First-principles data

BEEF-vdW on rescaled rev-vdW-DF2 geometries predicts that an interstitial F atom beneath the Cu(111) surface (F coverage 5.9 atoms/nm² (3 per cell), most weakly bound atom at its most stable site 2.15–4.3 Å below the surface, the rest staying adsorbed) (remark: the same calculation in rev-vdW-DF2 missed its lab check on pure metals; a host atom moved far off its site; metastable, as a structure with a displaced host atom lies lower) has an energy relative to the adsorbed state F* of 2.49 eV.

rev-vdW-DF2 gives F absorbed interstitially beneath the Si/Ti mixed-terminated (131) surface of C54-type TiSi₂ (axes a < b < c, the most weakly bound atom of an adsorbed layer of 5.4 F atoms/nm² (4 per cell), with the others left on the surface, most stable site 2.15 to 4.3 Å deep) (remark: this method missed its lab check on pure metals; metastable, as a structure with a displaced host atom lies lower) an energy relative to the adsorbed state F* of 2.96 eV.

BEEF-vdW on rescaled rev-vdW-DF2 geometries gives subsurface interstitial F under the Pt(111) surface (the most weakly bound atom of an adsorbed layer of 4.2 F atoms/nm² (2 per cell), with the others left on the surface, most stable site up to 2.15 Å deep) (remark: the same calculation in rev-vdW-DF2 missed its lab check on pure metals; metastable, as a structure with a displaced host atom lies lower) an energy relative to the adsorbed state F* of 2.43 eV.

rev-vdW-DF2 predicts that subsurface interstitial F under the Al/Ru-terminated RuAl(110) surface (the most weakly bound atom of an adsorbed layer of 10.5 F atoms/nm² (8 per cell), with the others left on the surface, most stable site 2.15 to 4.3 Å deep) (remark: this method missed its lab check on pure metals; metastable, as a structure with a displaced host atom lies over 1 eV lower; reference state: metastable, as a structure with a displaced host atom lies over 1 eV lower) has an energy relative to the adsorbed state F* of 3.30 eV.

RPBE on rescaled rev-vdW-DF2 geometries predicts that subsurface interstitial F under the W(110) surface (the most weakly bound atom of an adsorbed layer of 10.5 F atoms/nm² (6 per cell), with the others left on the surface, most stable site 2.15 to 4.3 Å deep) (remark: the same calculation in rev-vdW-DF2 missed its lab check on pure metals) has an energy relative to the adsorbed state F* of 6.28 eV.